crystal & symmetry & system & theory & remark & result \\
\hline
Al$_{2}$Se$_{3}$(010) & Cc & thickness t = 10.0 Å & GGA-PBEsol & - & electron affinity 4.15 eV \\
In$_{3}$P$_{2}$As & P3m1 & neutral $\mathrm{V_{As}}$, 24-atom supercell & HSE06 & - & calculated energy of the lowest unoccupied state relative to the highest occupied state 0.000 eV \\
RhNiAs & P4/nmm & neutral $\mathrm{V_{Rh}}$, pure-element reservoirs, 24-atom supercell & BLYP & doubtful: it includes the strain energy of another functional's geometry & E$_{f}$ -0.30 eV \\
ordered MgS$_{0.25}$Se$_{0.75}$ & R3m & - & HSE06 & - & calculated minimum direct band gap 3.809 eV \\
MgZnSSe(11-20) & P3m1 & thickness t = 6.1 Å & PET-MAD-S 1.6 (machine-learned potential) & - & γ$_{surf}$ 0.54 J m-2 \\
ordered Mg$_{0.875}$Zn$_{0.125}$O & Cmmm & - & r²SCAN & - & cell length a 5.957 Å; b-axis lattice constant 8.428 Å; unit-cell edge length c 5.957 Å \\
4Hb-TaSe2 & P63/mmc & sheet, 1 layer & GGA-PBE & - & average DOS within approximately ±0.2 eV of the Fermi level 0.608 states/eV per atom \\
InGa$_{2}$As$_{3}$(100) & Imm2 & thickness t = 4.1 Å & GGA-PBEsol & - & electron affinity 3.67 eV \\
ordered Zr$_{1.5}$Ti$_{0.5}$N(010) & Amm2 & thickness t = 7.7 Å & GGA-PBEsol & - & calculated bandgap 0.00 eV \\
MnAuZn$_{2}$(110) & P4/mmm & thickness t = 5.9 Å & GGA-PBEsol & - & avg. NN distance r$_{NN}$ 2.632 Å; vertical distance between the film's topmost and bottommost nuclei 4.218 Å; smallest interatomic separation 2.542 Å \\
GaAlO$_{3}$ & R-3 & - & SevenNet-0 (machine-learned potential) & - & volume per atom 9.4 Å^3/atom \\
InGaPAs(11-20) & R3m & thickness t = 6.1 Å & LDA & - & γ$_{surf}$ 0.73 J m-2 \\
Pt2GeSi & P21 & - & GGA-PBEsol & - & volume per atom 15.5 Å^3/atom \\
Mg$_{8}$ZnCdO$_{10}$ & R-3m & - & SevenNet-l3i5 (machine-learned potential) & - & bulk elastic modulus 146 GPa \\
Hf2ZrS2Se4 & Cm & - & TPSS & doubtful: it includes the strain energy of another functional's geometry & formation energy -1.46 eV per atom \\
Sc$_{2}$CuGeN$_{4}$ & P-6m2 & - & vdW-DF & - & average DOS within approximately ±0.2 eV of the Fermi level 0.413 states/eV per atom \\
Ba4Zr2HfPbO12 & I4/mmm & - & SevenNet-0+D3(BJ) (machine-learned potential) & - & bulk elastic modulus 144 GPa \\
TaSnS$_{3}$Se & Pm & two-dimensional (2D) nanosheet, layer number N = 1 & r2SCAN+D3(BJ) & - & cleavage energy 0.33 J m-2 \\
TiVC$_{2}$ & P4/mmm & - & PET-OMAD-S (machine-learned potential) & without LO-TO splitting & highest Γ-point phonon frequency 679 cm-1 \\
MgInAlO4 & Imma & neutral In vacancy, 28-atom cell & BLYP & - & total spin magnetic moment of the cell 3 μ_B; maximum local spin moment 0.445 μ_B \\
InAl$_{2}$PAs$_{2}$(100) & Imm2 & thickness t = 8.2 Å & GGA-PBE & - & valence band maximum below the vacuum level 5.30 eV \\
MnFe$_{5}$(100) & P2/m & thickness t = 9.6 Å & r²SCAN & doubtful & vacuum work function 3.83 eV \\
Ti2Pt2GeSi & P-4m2 & neutral Pt-on-Ge antisite, under -0.75% of biaxial strain in the (001) plane, 48-atom cell, from the pure elements & GGA-PBEsol & - & E$_{f}$ 2.52 eV \\
Mg5AlZn2 & Amm2 & - & r²SCAN & - & volume per atom 18.9 Å^3/atom \\